Computed values

## Ta2Ag9Ni (space group No. 123)
hybrid DFT (HSE06) results
remark: doubtful
max. atomic spin moment m_s: 1.786 μB

## MgSnSi2O7 (space group No. 5)
DFT (r2SCAN) results
density: 4.173 g/cc
avg. NN distance r_NN: 1.700 Å
length of lattice vector a: 6.490 Å
unit cell dimension b: 8.375 Å
cell length c: 4.686 Å
angle between the a and c axes of the conventional cell: 103.5 degrees